Computed values

Bi4(P2Se6)3 (P-1, No. 2)
functional: r²SCAN+rVV10
density ρ: 5.45 g/cm^3
energy relative to competing phases: -52 meV/atom
cohesion energy: 3.11 eV atom⁻¹